DFT results

a-InGaZnO4 cooled at a rate of 3 × 10¹² K/s, O atom (bonded to 2 In, 1 Ga and 1 Zn; 3.86 Å from the defect) (the higher in shift of 2 such) at interstitial H (charge +1; as a hydroxyl; nearest metals Ga at 2.3 Å, Ga at 2.4 Å, In at 2.6 Å, Ga at 3.0 Å and Ga at 3.0 Å) | DFT-r2SCAN (remark: not checked against measurements; a learned potential made the glass; without the cell's charged background, about 0.2 eV higher per unit of positive charge; with the core hole its sign may differ) | initial-state O 1s binding-energy shift (relative to its element's mean in the defect-free film) 0.64 eV | initial-state O 1s binding-energy shift (relative to the same atom without the defect) 0.07 eV